DFT results

Within r2SCAN meta-GGA, Al2Au4MgSr in R-3m is found to have a shear modulus of 31.6 GPa, a Young's modulus of 83.6 GPa, a Poisson ratio of 0.32, a density of 9.85 g/cm³, a hydrostatic bulk modulus of 74.4 GPa and a universal anisotropy index of 0.94.
C13H7Cl3O2 in P-1 was studied in r²SCAN+rVV10 shifted to the HSE06 gap, where its refractive index at long wavelengths equals 1.81, its electronic permittivity equals 3.26, its refractive index at 589 nm equals 1.86, its birefringence at long wavelengths equals 0.283, its birefringence at 589 nm equals 0.327 and its Abbe number equals 21.
F2OZn2 in Ibam was studied in HSE06 hybrid DFT, where its calculated band gap equals 3.5 eV.
Within r2SCAN meta-GGA, Nb2Ti3 in I4/mmm is found to have a log moment slope with log volume of 2.91 and a hydrostatic bulk modulus of 114 GPa. As measured, Ti0.6Nb0.4 (alloy, β (bcc), Im-3m) has a bulk modulus of 126.6 GPa (single crystal, from single-crystal elastic constants).